Computed values

DFT (r2SCAN) run on MgHf [P4/nmm], same cell size and shape as HfCd finished: calculated band gap = 0.00 eV
DFT (r2SCAN) run on NbSi [Pm-3m] finished: formation energy = -0.15 eV per atom
PET-MAD-S 1.6 (machine-learned potential) run on CdAu2SiS4 [Pmn2_1] finished: lowest optical phonon at the zone centre (negative if imaginary) = 31.50 cm⁻¹
rMS-RPBEl run on In2ZnGeO6 [R3] finished: volume = 11.7 Å³ per atom